Within HSE06 on r2SCAN geometries, a Ga atom (bonded to 5 O at 1.87 to 2.22 Å) in amorphous indium gallium zinc oxide with an atomic ratio of In:Ga:Zn = 1:3:2 (melt-quench model no. 2, without defects) (remark: such values missed their lab check; a learned potential made the glass) is found to have a quadrupole coupling C_Q of ⁷¹Ga of 40.2 MHz.
A Ga atom (bonded to 4 O; 3.49 Å from the defect) at an O vacancy holding one H (charge +1; as H on metal; the missing O was bonded to 1 Ga and 2 Zn; nearest metals Zn at 2.1 Å, Ga at 2.2 Å, Zn at 2.5 Å, Zn at 3.3 Å and Ga at 3.8 Å) in InGaZnO4 in a low-density amorphous state at 5.53 g/cm³ was studied in LAK on r2SCAN geometries (remark: such values missed their lab check; a learned potential made the glass; includes a lasting rearrangement of the glass), where its quadrupole coupling C_Q of ⁷¹Ga equals 8.4 MHz.